| compound | symmetry | system | method | remark | result |
|---|---|---|---|---|---|
| SiO₂/Si₃N₄ stack | - | Si atom (bonded to 1 N at 1.61 Å and 3 O at 1.62 to 1.83 Å; 1.7 Å from the defect's centre; 1.5 Å into the amorphous SiO2 from the interface) at an O vacancy (charge 0; 1.4 Å into the amorphous SiO2 from the interface) in a stack | HSE06 ΔSCF | atoms' shifts narrowly missed their lab check; one small model of the interface; atoms move off their sites; the frozen core made Si's shifts 12% too large in test molecules; includes this model's interface dipole | Si 2p XPS peak shift toward higher binding energy from the average position inside the amorphous Si₃N₄ before the defect is introduced 0.79 eV |
| the gas-phase dissociative electron attachment e⁻ + VF4 → VF3⁻ + F | - | - | B2GP-PLYP-D3(BJ)//ωB97X-D3(BJ) | not checked against measurements; a structure keeps a stray imaginary mode | thermochemical threshold E_th(0 K) 2.87 eV |
| the reaction MoH2(EtCp)* → MoH2* + (EtCp)* on Mo(110) | - | - | harmonic transition-state theory on rev-vdW-DF2 | this method missed its lab check on barriers; a much lower path may exist; DFT didn't follow the whole path | 200 °C forward rate constant, log10(k/s⁻¹) -1.6; 300 °C forward rate constant, log10(k/s⁻¹) 0.9; 400 °C forward rate constant, log10(k/s⁻¹) 2.7; log₁₀(k_−1/s⁻¹), reverse step, per site with θ = 1 for each reacting adsorbate, T = 300 °C 1.1 |
| unimolecular decomposition BCl(NH₂)⁻ → NH₂ + BCl⁻ in vacuum | - | - | ωB97M-V//ωB97X-D3(BJ) | not checked against measurements | ΔE of dissociation at 0 K 4.86 eV |
| bare α-Al2O3(0001) | - | Ta atom (in C8H24N4Ta; bonded to 4 N, and to O of the surface) of reacted Ta(NMe2)5 (split into C8H24N4Ta (on Al and O) and C2H6N (on Al)), coverage 0.73 per nm² | r2SCAN on r2SCAN+rVV10 geometries | other products may be lower | initial-state Bader charge of Ta (no core hole) 2.57 e |
| cubic silicon carbide (SiC) | F4̄3m | V_C at the C core of the Lomer edge dislocation, Burgers vector 1/2⟨110⟩, line along ⟨110⟩, glide plane (001), core structure: 5/7 ring, one defect per 12.3 Å of line | HSE06 on r2SCAN geometries | the same calculation in r2SCAN missed its lab check in Si; the crystal between the cell's cores is strongly sheared | defect–dislocation interaction energy at defect charge q = +2, with attraction counted as positive 1.46 eV; defect–dislocation interaction energy at defect charge q = +1, with attraction counted as positive 1.76 eV; defect–dislocation interaction energy at defect charge q = 0, with attraction counted as positive 2.03 eV |
| a Si dangling bond (backed by two C and one N) near the interface of nitrided SiO2 on 4H-SiC(11-20) | - | 0.6 Å into the 4H-SiC from interface 1, total charge 0, reaction: Si-F + H2O → Si-OH + HF | RPBE | one path at one site in one model; an end point may not be fully relaxed; the reactants have a lower arrangement; not checked against measurements | initial state (IS) energy with the noninteracting neutral passivated defect and H₂O gas molecule as the reference 1.17 eV |
| the reaction CH3CH2CH2CH2* → CH3CH2CHCH2* + H* on Ru(10-11) | - | - | harmonic transition-state theory on rev-vdW-DF2 | this method missed its lab check on barriers | 200 °C forward rate constant, log10(k/s⁻¹) 11.9; 300 °C forward rate constant, log10(k/s⁻¹) 12.1; 400 °C forward rate constant, log10(k/s⁻¹) 12.2; log₁₀(k_−1/s⁻¹), reverse step, per site with θ = 1 for each reacting adsorbate, T = 300 °C 7.3 |
| amorphous In-Ga oxide (In:Ga = 3:1) | - | Ga atom (bonded to 5 O; 3.83 Å from the defect) at an O vacancy (charge 0; the missing O was bonded to 3 In and 1 Ga; nearest metals Ga at 1.6 Å, In at 1.9 Å, In at 2.4 Å, In at 2.5 Å and In at 3.7 Å) | r2SCAN | such values missed their lab check; a learned potential made the glass | NQCC C_Q for Ga-71 13.5 MHz; asymmetry η_Q of the quadrupole coupling tensor 0.11 |
| tetragonal (P42/nmc) phase of Hf₀.₅Zr₀.₅O₂ doped with Ga on 6.25% of cation sites, with 1.56% of the O sites vacant for charge compensation | - | Hf₁₅Zr₁₅Ga₂O₆₃ SQS supercell, one configuration, matched to the polar phase's (111) plane at -2% biaxial strain, own lowest-energy orientation | HSE06 on r2SCAN+rVV10 geometries | not checked against measurements; the tetragonal cell is distorted, and is tetragonal only on average | calculated band gap (counting any defect levels) 5.69 eV |
| wurtzite GaN | P63mc | Br on N's site, charge +2, no free-carrier scattering, 1e20 defects/cm³ | PBEsol (partly with r2SCAN force constants) + T-matrix and Boltzmann transport | the same calculation in r2SCAN missed its lab check on dopants that give free carriers; the defect's scattering is probably a little low | mean phonon-defect scattering rate at 1 THz (force-constant perturbation only) 0.062 ns⁻¹; mean phonon-defect scattering rate at 1.5 THz (force-constant perturbation only) 0.37 ns⁻¹; mean phonon-defect scattering rate at 2 THz (force-constant perturbation only) 1.5 ns⁻¹; mean phonon-defect scattering rate at 3 THz (force-constant perturbation only) 69 ns⁻¹; mean phonon-defect scattering rate at 4 THz (force-constant perturbation only) 88 ns⁻¹; mean phonon-defect scattering rate at 6 THz (force-constant perturbation only) 75 ns⁻¹ |
| CH₂C(O)CHC(CH)O(ads) on CO-precovered Rh(111) with a CO areal density of 6.0 × 10^14 cm⁻² | - | supercell area of 1.01 nm² | RPBE//rev-vdW-DF2 | the same calculation in rev-vdW-DF2 missed its lab check on clean surfaces | formation energy taking CH₄(g), H₂O(g) and H₂(g) as reference states 8.74 eV; coverage-induced change in adsorption energy from the clean surface (positive if weaker) 0.86 eV |
| anatase (titanium dioxide) | - | palladium interstitial, atoms exchanged with reservoirs of the pure elements | rev-vdW-DF2 with HSE06 band edges | a lower state may be missing; not checked against measurements | formation energy (E_F = E_g/2) 0.67 eV; q minimizing the formation energy E_f(q) at E_F = E_g/2 above the VBM 2 e |
| pristine RuAl(110) | - | F atom (bonded to Si) of intact adsorbed SiF4, at a coverage of 1.00/nm² | RPBE ΔSCF on r2SCAN+rVV10 geometries | not checked against measurements; partly dissociated, with a bond stretched by over 18%; at best metastable, as a reacted form is lower | F 1s binding energy shift relative to F bonded to Si in gas-phase SiF₄ (work function of the adsorbate-free surface added) -4.27 eV |
| ceria (CeO2) | Fm-3m | interstitial Na, with the pure elements as reservoirs | rev-vdW-DF2 with HSE06 band edges | a lower state may be missing; not checked against measurements | formation energy (E_F = E_g/2) -0.12 eV; q minimizing the formation energy E_f(q) at E_F = E_g/2 above the VBM 1 e |
| otherwise bare Si(001)-(2×1) | - | reaction CH3* → CH2* + H* (decomposition of an adsorbed fragment; the group's H moves to a surface Si atom that is two bonds from its site, and its C atom bonds to a surface Si atom that is bonded to its site) at the two atoms of one dimer (Si-CH3 and Si-H), 2.36 nm² supercell | transition-state theory on rev-vdW-DF2//r2SCAN+rVV10 | r2SCAN+rVV10 missed its lab check on barriers; a bare dimer is flat rather than buckled in some state; a state with two lone dangling bonds may have a lower, spin-polarized form | base-10 logarithm of the barrier-crossing rate constant in s⁻¹ at 400 °C -1.8; base-10 logarithm of the barrier-crossing rate constant in s⁻¹ at 600 °C 1.6; base-10 logarithm of the barrier-crossing rate constant in s⁻¹ at 800 °C 3.7; base-10 logarithm of the barrier-crossing rate constant in s⁻¹ at 1000 °C 5.2 |
| single interstitial B atom in a-Ta₄N₅ | - | initial guess: largest voids, structure relaxed, mean across sites | r2SCAN | this method missed its lab check; a learned potential made the glass; the glass settled further at some sites; single hops understate the barrier to diffusion | migration barrier of the lowest-energy single hop, relative to its starting site 1.36 eV; E_sol at the TS of the minimum-barrier hop (vs. bulk B) 1.70 eV |
| Ni vacancy on Ni-terminated δ-Ni2Si(100) | - | most stable bulk-truncated termination | RPBE | the same calculation in r2SCAN missed its lab check on pure metals' adatoms | diffusion barrier E_m along [010] 0.94 eV; Q_∥ (E_f + E_m) for diffusion parallel to [010], stoichiometric crystal at 300 °C 1.11 eV |
| gas-phase reaction SiH3OCH(CH2N(CH3)2)(CH3) → SiH3OCH(CH2NCH3)(CH3) + CH3 | - | - | ωB97M(2)//PBE0-D3(BJ) | not checked against measurements | ΔH_298K of reaction 336.3 kJ/mol |
| an As dangling bond (backed by one As, one Ga and one In) with added F near the interface of Al2O3 on As-terminated In0.5Ga0.5As(001) | - | 0.9 Å into the In0.5Ga0.5As from interface 1, the upper As-terminated (001) face of In0.5Ga0.5As against Al2O3 | TASK | one site in one model; shallow levels aren't counted; a lower structure may be missing; the passivant doesn't stay bonded at the defect; the defect moves or rebonds away from this site | stable charge state at the VBM of In₀.₅Ga₀.₅As -1 e; stable charge state at the CBM of In₀.₅Ga₀.₅As -2 e |
| HfVP | Pnma | r2SCAN structure, axes b < a < c | LAK | - | ρ₀λ product along a (constant mean free path approximation) 21.3 ×10⁻¹⁶ Ω m²; product of bulk resistivity and electron mean free path for current along b, with constant mean free path 27.8 ×10⁻¹⁶ Ω m²; ρ₀λ product along c (constant mean free path approximation) 21.4 ×10⁻¹⁶ Ω m²; resistivity-mean free path product ρλ in the constant-λ approximation (from the orientationally averaged conductivity) 23.1 ×10⁻¹⁶ Ω m² |
| Mg in place of Al at the 180° domain wall on (10-10) in wurtzite AlN | - | the zigzag inversion boundary IDB*, charge -1, one defect per 185 Å² of wall | LDA on r2SCAN+rVV10 geometries | not checked against measurements; uncorrected for its images' field, which can attract the wall | defect binding energy at the domain wall, where positive values favor binding 0.090 eV; energy difference between the two domains (absolute value) 0.000 eV |
| Si0.5Ge0.5(100)-(2×1), with one H on each dimer atom, after adsorbing 2.4 HCl per nm² | - | 1.23 nm² cell | r2SCAN+rVV10 | a rebuilt layer, which a real surface needn't reach; from a provisional projection; one random arrangement of the alloy | average H–Ge ICOHP of added H bonded to 1 Ge -5.97 eV; ⟨ICOBI⟩(H–Ge), added H, CN_Ge = 1 0.94 |
| the reaction CH3CH* → CH3C* + H* on Al-terminated Al3Ti(110) | - | - | harmonic transition-state theory on RPBE//rev-vdW-DF2 | - | 200 °C forward rate constant, log10(k/s⁻¹) 7.8; 300 °C forward rate constant, log10(k/s⁻¹) 8.7; 400 °C forward rate constant, log10(k/s⁻¹) 9.4; log₁₀(k_−1/s⁻¹), reverse step, per site with θ = 1 for each reacting adsorbate, T = 300 °C 11.2 |